## amorphous SiO₂ with 4.1 OH/nm², trimethylaluminium adsorbed on a full inhibitor layer of (dimethylamino)trimethylsilane (bound by SiMe3(NMe2) + H* → SiC3H9* + C2H7N; 2.8 per nm²), 1.45 nm² cell
rev-vdW-DF2//r²SCAN+rVV10 results
remark: not checked against measurements; one patch of a glass that a learned potential made; the slab has a lower form
E_ads of the molecule (negative = bound): -0.47 eV